Relaxed structures from a DFT study of Mo(PF3)6 adsorbed on Si-terminated tetragonal MoSi2(112) precovered with 3.6 I per nm²

They can include metastable forms and reference structures, such as a clean host or a free molecule. Learned potentials proposed many of the starting structures, and made any amorphous part.

A slab (F18I6Mo33P6Si80), relaxed in rev-vdW-DF2 with the first 64 atoms held:
143
Lattice="12.8556 0 0 -0.0108 12.8556 0 0 0 30" pbc="T T F"
Si 0.033 0.033 6
Si 6.461 0.033 6
Si 3.244 3.247 6
Si 9.672 3.247 6
Si 0.028 6.461 6
Si 6.456 6.461 6
Si 3.239 9.675 6
Si 9.667 9.675 6
Si 4.03 0.817 6.673
Si 10.458 0.817 6.673
Si 0.814 4.031 6.673
Si 7.242 4.031 6.673
Si 4.025 7.245 6.673
Si 10.453 7.245 6.673
Si 0.808 10.459 6.673
Si 7.236 10.459 6.673
Mo 1.63 1.631 7.321
Mo 8.058 1.631 7.321
Mo 4.841 4.845 7.321
Mo 11.269 4.845 7.321
Mo 1.624 8.059 7.321
Mo 8.052 8.059 7.321
Mo 4.836 11.273 7.321
Mo 11.263 11.273 7.321
Si 5.657 2.445 7.968
Si 12.085 2.445 7.968
Si 2.44 5.659 7.968
Si 8.868 5.659 7.968
Si 5.652 8.873 7.968
Si 12.079 8.873 7.968
Si 2.435 12.087 7.968
Si 8.863 12.087 7.968
Si 0.015 0.015 8.641
Si 6.443 0.015 8.641
Si 3.226 3.229 8.641
Si 9.654 3.229 8.641
Si 0.01 6.443 8.641
Si 6.438 6.443 8.641
Si 3.221 9.657 8.641
Si 9.649 9.657 8.641
Mo 4.042 0.829 9.289
Mo 10.47 0.829 9.289
Mo 0.826 4.043 9.289
Mo 7.253 4.043 9.289
Mo 4.037 7.257 9.289
Mo 10.465 7.257 9.289
Mo 0.82 10.471 9.289
Mo 7.248 10.471 9.289
Si 1.642 1.643 9.937
Si 8.069 1.643 9.937
Si 4.853 4.857 9.937
Si 11.281 4.857 9.937
Si 1.636 8.071 9.937
Si 8.064 8.071 9.937
Si 4.847 11.285 9.937
Si 11.275 11.285 9.937
Si 5.639 2.427 10.609
Si 12.066 2.427 10.609
Si 2.422 5.641 10.609
Si 8.85 5.641 10.609
Si 5.633 8.855 10.609
Si 12.061 8.855 10.609
Si 2.417 12.069 10.609
Si 8.845 12.069 10.609
Mo 6.443 0.019 11.249
Mo 0.021 0.021 11.256
Mo 3.228 3.23 11.251
Mo 9.661 3.229 11.251
Mo 0.013 6.443 11.252
Mo 6.436 6.441 11.252
Mo 3.221 9.663 11.251
Mo 9.649 9.657 11.252
Si 4.024 0.812 11.848
Si 0.809 4.024 11.847
Si 10.449 0.816 11.856
Si 7.232 4.028 11.856
Si 4.021 7.236 11.854
Si 10.448 7.242 11.86
Si 0.806 10.451 11.857
Si 7.233 10.453 11.859
Si 1.63 1.631 12.729
Si 11.259 4.857 12.74
Si 4.847 11.264 12.739
Si 8.067 1.637 12.773
Si 4.846 4.848 12.781
Si 1.631 8.065 12.772
Si 8.053 8.06 12.759
Si 11.27 11.277 12.767
Mo 2.407 5.629 13.149
Mo 8.838 5.632 13.132
Mo 5.624 8.842 13.131
Mo 12.049 8.846 13.133
Mo 8.835 12.056 13.13
Mo 5.628 2.41 13.15
Mo 12.044 2.409 13.166
Mo 2.4 12.046 13.167
Si 0.034 0.023 13.85
Si 6.493 0.017 13.847
Si 9.678 3.249 13.847
Si 3.247 9.671 13.846
Si 3.243 3.245 13.852
Si 0.01 6.493 13.853
Si 6.467 6.465 13.851
Si 9.671 9.684 13.851
Si 4.023 0.748 14.305
Si 0.743 4.023 14.302
Si 3.987 7.209 14.445
Si 10.446 0.705 14.461
Si 7.244 3.955 14.45
Si 10.378 7.228 14.456
Si 0.748 10.397 14.469
Si 7.196 10.405 14.457
I 7.164 3.878 16.942
I 3.907 7.14 16.937
I 10.38 0.729 16.952
I 10.354 7.164 16.953
I 0.783 10.379 16.962
I 7.076 10.423 16.952
F 1.308 1.637 17.086
F 3.3 2.922 17.225
F 0.742 4.808 17.602
F 3.26 0.698 18.068
P 2.402 2.02 18.164
F 11.661 3.939 18.677
P 0.28 4.345 19.046
F 4.642 4.43 19.419
F 12.831 5.775 19.638
F 0.107 12.725 19.555
F 3.04 6.033 20.161
F 11.37 1.487 20.264
Mo 1.683 2.864 20.254
P 0.046 1.167 20.449
P 3.382 4.504 20.36
F 4.716 1.444 20.858
F 2.985 12.702 21.232
P 3.208 1.408 21.327
F 4.154 4.645 21.733
F 12.792 0.446 21.852
P 0.802 3.749 22.261
F 12.088 3.904 22.371
F 1.188 5.211 22.715
F 3.463 1.501 22.878
F 1.042 3.023 23.638

A slab (F18I6Mo33P6Si80), relaxed in rev-vdW-DF2 with the first 64 atoms held:
143
Lattice="12.8556 0 0 -0.0108 12.8556 0 0 0 30" pbc="T T F"
Si 0.033 0.033 6
Si 6.461 0.033 6
Si 3.244 3.247 6
Si 9.672 3.247 6
Si 0.028 6.461 6
Si 6.456 6.461 6
Si 3.239 9.675 6
Si 9.667 9.675 6
Si 4.03 0.817 6.673
Si 10.458 0.817 6.673
Si 0.814 4.031 6.673
Si 7.242 4.031 6.673
Si 4.025 7.245 6.673
Si 10.453 7.245 6.673
Si 0.808 10.459 6.673
Si 7.236 10.459 6.673
Mo 1.63 1.631 7.321
Mo 8.058 1.631 7.321
Mo 4.841 4.845 7.321
Mo 11.269 4.845 7.321
Mo 1.624 8.059 7.321
Mo 8.052 8.059 7.321
Mo 4.836 11.273 7.321
Mo 11.263 11.273 7.321
Si 5.657 2.445 7.968
Si 12.085 2.445 7.968
Si 2.44 5.659 7.968
Si 8.868 5.659 7.968
Si 5.652 8.873 7.968
Si 12.079 8.873 7.968
Si 2.435 12.087 7.968
Si 8.863 12.087 7.968
Si 0.015 0.015 8.641
Si 6.443 0.015 8.641
Si 3.226 3.229 8.641
Si 9.654 3.229 8.641
Si 0.01 6.443 8.641
Si 6.438 6.443 8.641
Si 3.221 9.657 8.641
Si 9.649 9.657 8.641
Mo 4.042 0.829 9.289
Mo 10.47 0.829 9.289
Mo 0.826 4.043 9.289
Mo 7.253 4.043 9.289
Mo 4.037 7.257 9.289
Mo 10.465 7.257 9.289
Mo 0.82 10.471 9.289
Mo 7.248 10.471 9.289
Si 1.642 1.643 9.937
Si 8.069 1.643 9.937
Si 4.853 4.857 9.937
Si 11.281 4.857 9.937
Si 1.636 8.071 9.937
Si 8.064 8.071 9.937
Si 4.847 11.285 9.937
Si 11.275 11.285 9.937
Si 5.639 2.427 10.609
Si 12.066 2.427 10.609
Si 2.422 5.641 10.609
Si 8.85 5.641 10.609
Si 5.633 8.855 10.609
Si 12.061 8.855 10.609
Si 2.417 12.069 10.609
Si 8.845 12.069 10.609
Mo 6.442 0.018 11.249
Mo 0.021 0.021 11.256
Mo 3.228 3.23 11.251
Mo 9.661 3.229 11.252
Mo 0.013 6.443 11.252
Mo 6.436 6.441 11.252
Mo 3.221 9.663 11.251
Mo 9.649 9.657 11.252
Si 4.023 0.812 11.848
Si 0.809 4.024 11.847
Si 10.448 0.816 11.856
Si 7.232 4.027 11.856
Si 4.021 7.236 11.854
Si 10.448 7.242 11.86
Si 0.806 10.451 11.857
Si 7.233 10.453 11.859
Si 1.63 1.631 12.729
Si 11.259 4.856 12.741
Si 4.847 11.263 12.739
Si 8.067 1.636 12.773
Si 4.847 4.848 12.781
Si 1.632 8.064 12.772
Si 8.053 8.06 12.759
Si 11.27 11.276 12.767
Mo 5.628 2.41 13.15
Mo 2.407 5.629 13.149
Mo 8.838 5.632 13.132
Mo 5.624 8.842 13.131
Mo 12.05 8.846 13.133
Mo 8.835 12.055 13.129
Mo 12.044 2.409 13.167
Mo 2.4 12.046 13.168
Si 6.494 0.015 13.847
Si 9.679 3.248 13.847
Si 3.249 9.668 13.846
Si 0.035 0.021 13.85
Si 3.244 3.243 13.853
Si 0.011 6.491 13.852
Si 6.468 6.463 13.851
Si 9.672 9.682 13.851
Si 4.027 0.744 14.305
Si 0.748 4.018 14.302
Si 3.994 7.202 14.445
Si 10.453 0.695 14.46
Si 7.249 3.949 14.45
Si 10.382 7.223 14.456
Si 0.757 10.387 14.468
Si 7.2 10.4 14.456
I 10.37 0.705 16.948
I 7.165 3.872 16.942
I 3.911 7.123 16.937
I 10.358 7.156 16.953
I 0.789 10.362 16.961
I 7.075 10.415 16.951
F 1.268 1.582 17.079
F 3.269 2.852 17.225
F 0.739 4.778 17.615
F 3.212 0.627 18.065
P 2.361 1.955 18.161
F 11.644 3.87 18.629
P 0.249 4.285 19.039
F 4.608 4.36 19.414
F 12.77 5.702 19.648
F 0.059 12.663 19.568
F 3.003 5.967 20.141
Mo 1.644 2.802 20.25
F 11.326 1.436 20.261
P 3.345 4.44 20.351
P 0.001 1.111 20.452
F 4.672 1.365 20.843
F 2.934 12.638 21.243
P 3.168 1.343 21.324
F 4.114 4.59 21.725
F 12.741 0.401 21.86
P 0.768 3.693 22.257
F 12.053 3.821 22.383
F 1.132 5.168 22.686
F 3.436 1.447 22.872
F 1.037 2.99 23.64

A slab (F18I6Mo33P6Si80), relaxed in rev-vdW-DF2 with the first 64 atoms held:
143
Lattice="12.8556 0 0 -0.0108 12.8556 0 0 0 30" pbc="T T F"
Si 0.033 0.033 6
Si 6.461 0.033 6
Si 3.244 3.247 6
Si 9.672 3.247 6
Si 0.028 6.461 6
Si 6.456 6.461 6
Si 3.239 9.675 6
Si 9.667 9.675 6
Si 4.03 0.817 6.673
Si 10.458 0.817 6.673
Si 0.814 4.031 6.673
Si 7.242 4.031 6.673
Si 4.025 7.245 6.673
Si 10.453 7.245 6.673
Si 0.808 10.459 6.673
Si 7.236 10.459 6.673
Mo 1.63 1.631 7.321
Mo 8.058 1.631 7.321
Mo 4.841 4.845 7.321
Mo 11.269 4.845 7.321
Mo 1.624 8.059 7.321
Mo 8.052 8.059 7.321
Mo 4.836 11.273 7.321
Mo 11.263 11.273 7.321
Si 5.657 2.445 7.968
Si 12.085 2.445 7.968
Si 2.44 5.659 7.968
Si 8.868 5.659 7.968
Si 5.652 8.873 7.968
Si 12.079 8.873 7.968
Si 2.435 12.087 7.968
Si 8.863 12.087 7.968
Si 0.015 0.015 8.641
Si 6.443 0.015 8.641
Si 3.226 3.229 8.641
Si 9.654 3.229 8.641
Si 0.01 6.443 8.641
Si 6.438 6.443 8.641
Si 3.221 9.657 8.641
Si 9.649 9.657 8.641
Mo 4.042 0.829 9.289
Mo 10.47 0.829 9.289
Mo 0.826 4.043 9.289
Mo 7.253 4.043 9.289
Mo 4.037 7.257 9.289
Mo 10.465 7.257 9.289
Mo 0.82 10.471 9.289
Mo 7.248 10.471 9.289
Si 1.642 1.643 9.937
Si 8.069 1.643 9.937
Si 4.853 4.857 9.937
Si 11.281 4.857 9.937
Si 1.636 8.071 9.937
Si 8.064 8.071 9.937
Si 4.847 11.285 9.937
Si 11.275 11.285 9.937
Si 5.639 2.427 10.609
Si 12.066 2.427 10.609
Si 2.422 5.641 10.609
Si 8.85 5.641 10.609
Si 5.633 8.855 10.609
Si 12.061 8.855 10.609
Si 2.417 12.069 10.609
Si 8.845 12.069 10.609
Mo 0.014 0.02 11.249
Mo 3.234 3.228 11.25
Mo 3.22 9.658 11.25
Mo 6.45 0.02 11.258
Mo 9.656 3.23 11.254
Mo 0.009 6.44 11.251
Mo 6.441 6.442 11.253
Mo 9.648 9.663 11.25
Si 7.237 4.025 11.847
Si 4.021 0.815 11.855
Si 10.454 0.811 11.852
Si 0.804 4.027 11.857
Si 4.019 7.24 11.857
Si 10.448 7.237 11.857
Si 0.805 10.452 11.857
Si 7.231 10.453 11.854
Si 8.057 1.63 12.727
Si 4.831 4.857 12.742
Si 11.274 11.266 12.739
Si 1.642 1.635 12.773
Si 11.275 4.846 12.777
Si 1.625 8.061 12.758
Si 8.059 8.064 12.771
Si 4.843 11.275 12.773
Mo 2.41 5.632 13.128
Mo 5.62 8.844 13.126
Mo 12.052 8.843 13.129
Mo 2.406 12.055 13.125
Mo 5.618 2.408 13.169
Mo 12.057 2.41 13.156
Mo 8.837 5.63 13.154
Mo 8.828 12.045 13.172
Si 0.061 0.02 13.845
Si 3.257 3.246 13.844
Si 0.045 6.461 13.849
Si 3.24 9.688 13.847
Si 9.685 9.661 13.843
Si 6.467 0.014 13.856
Si 9.671 3.248 13.858
Si 6.436 6.493 13.855
Si 10.433 0.765 14.315
Si 7.173 4.022 14.301
Si 3.932 7.245 14.449
Si 4.037 0.677 14.458
Si 0.847 3.931 14.451
Si 10.445 7.185 14.457
Si 7.222 10.339 14.456
Si 0.749 10.423 14.456
I 3.86 0.613 16.94
I 0.9 3.895 16.945
I 3.855 7.211 16.941
I 7.192 10.166 16.939
I 0.625 10.447 16.949
I 10.454 7.218 16.952
F 7.545 1.175 17.256
F 9.989 3.491 17.316
F 7.47 5.192 17.466
F 5.673 3.657 17.686
P 6.782 4.319 18.591
F 8.967 0.017 18.765
P 7.777 1.052 18.816
F 11.12 2.132 18.903
P 10.06 3.301 18.885
F 6.62 0.034 19.15
F 11.044 4.487 19.223
F 5.89 5.457 19.231
Mo 8.056 3.013 20.094
F 4.701 2.409 20.404
F 8.761 6.334 20.451
P 6.036 2.542 21.239
P 8.515 5.013 21.282
P 9.198 1.814 21.781
F 9.092 0.241 21.85
F 10.763 1.936 21.929
F 5.92 1.183 22.035
F 9.814 5.084 22.177
F 7.497 5.602 22.328
F 5.491 3.499 22.365
F 8.819 2.117 23.285

A slab (F18I6Mo33P6Si80), relaxed in rev-vdW-DF2 with the first 64 atoms held:
143
Lattice="12.8556 0 0 -0.0108 12.8556 0 0 0 30" pbc="T T F"
Si 0.033 0.033 6
Si 6.461 0.033 6
Si 3.244 3.247 6
Si 9.672 3.247 6
Si 0.028 6.461 6
Si 6.456 6.461 6
Si 3.239 9.675 6
Si 9.667 9.675 6
Si 4.03 0.817 6.673
Si 10.458 0.817 6.673
Si 0.814 4.031 6.673
Si 7.242 4.031 6.673
Si 4.025 7.245 6.673
Si 10.453 7.245 6.673
Si 0.808 10.459 6.673
Si 7.236 10.459 6.673
Mo 1.63 1.631 7.321
Mo 8.058 1.631 7.321
Mo 4.841 4.845 7.321
Mo 11.269 4.845 7.321
Mo 1.624 8.059 7.321
Mo 8.052 8.059 7.321
Mo 4.836 11.273 7.321
Mo 11.263 11.273 7.321
Si 5.657 2.445 7.968
Si 12.085 2.445 7.968
Si 2.44 5.659 7.968
Si 8.868 5.659 7.968
Si 5.652 8.873 7.968
Si 12.079 8.873 7.968
Si 2.435 12.087 7.968
Si 8.863 12.087 7.968
Si 0.015 0.015 8.641
Si 6.443 0.015 8.641
Si 3.226 3.229 8.641
Si 9.654 3.229 8.641
Si 0.01 6.443 8.641
Si 6.438 6.443 8.641
Si 3.221 9.657 8.641
Si 9.649 9.657 8.641
Mo 4.042 0.829 9.289
Mo 10.47 0.829 9.289
Mo 0.826 4.043 9.289
Mo 7.253 4.043 9.289
Mo 4.037 7.257 9.289
Mo 10.465 7.257 9.289
Mo 0.82 10.471 9.289
Mo 7.248 10.471 9.289
Si 1.642 1.643 9.937
Si 8.069 1.643 9.937
Si 4.853 4.857 9.937
Si 11.281 4.857 9.937
Si 1.636 8.071 9.937
Si 8.064 8.071 9.937
Si 4.847 11.285 9.937
Si 11.275 11.285 9.937
Si 5.639 2.427 10.609
Si 12.066 2.427 10.609
Si 2.422 5.641 10.609
Si 8.85 5.641 10.609
Si 5.633 8.855 10.609
Si 12.061 8.855 10.609
Si 2.417 12.069 10.609
Si 8.845 12.069 10.609
Mo 3.222 9.66 11.247
Mo 0.018 0.016 11.251
Mo 6.442 0.022 11.253
Mo 3.234 3.227 11.254
Mo 9.656 3.23 11.254
Mo 0.009 6.449 11.253
Mo 6.438 6.444 11.256
Mo 9.656 9.654 11.252
Si 7.235 4.026 11.832
Si 0.803 10.452 11.848
Si 4.024 0.815 11.852
Si 10.455 0.812 11.859
Si 0.807 4.024 11.86
Si 4.02 7.241 11.86
Si 10.448 7.243 11.855
Si 7.228 10.452 11.859
Si 8.066 1.622 12.74
Si 4.831 4.851 12.743
Si 1.632 8.053 12.74
Si 11.257 11.28 12.739
Si 1.639 1.635 12.775
Si 11.277 4.848 12.77
Si 8.059 8.062 12.774
Si 4.845 11.278 12.768
Mo 12.059 2.416 13.131
Mo 2.41 5.629 13.134
Mo 5.623 8.847 13.13
Mo 8.833 12.056 13.132
Mo 5.622 2.408 13.165
Mo 8.839 5.627 13.15
Mo 12.044 8.837 13.17
Mo 2.403 12.052 13.15
Si 0.021 0.054 13.847
Si 0.046 6.444 13.85
Si 3.263 9.663 13.841
Si 9.668 9.678 13.848
Si 6.485 0.015 13.85
Si 3.247 3.249 13.853
Si 9.704 3.228 13.857
Si 6.438 6.487 13.858
Si 7.219 3.985 14.263
Si 0.773 10.421 14.306
Si 4.045 0.704 14.449
Si 10.425 0.754 14.457
Si 0.802 3.943 14.466
Si 3.949 7.228 14.459
Si 10.448 7.15 14.46
Si 7.227 10.366 14.465
I 3.908 0.5 16.935
I 10.408 0.656 16.953
I 0.781 3.902 16.962
I 10.423 7.133 16.956
I 3.787 7.34 16.957
I 7.193 10.33 16.958
F 7.027 2.717 17.225
F 7.04 5.083 17.171
F 4.971 3.92 17.289
P 6.372 3.919 18.017
F 9.544 3.826 18.77
F 7.24 7.126 19.176
F 7.338 0.8 19.321
F 3.36 2.752 19.787
F 3.294 5.119 19.938
P 8.873 4.004 20.188
Mo 6.518 3.976 20.366
P 6.562 6.35 20.368
P 6.636 1.61 20.477
P 4.144 3.918 20.501
F 5.233 7.193 20.453
F 5.328 0.735 20.594
F 9.685 5.279 20.647
F 9.727 2.924 20.962
F 7.337 7.063 21.547
F 7.425 0.97 21.686
F 3.45 3.807 21.916
P 6.629 4.054 22.733
F 8.026 4.18 23.455
F 5.886 5.221 23.491
F 6.052 2.854 23.578
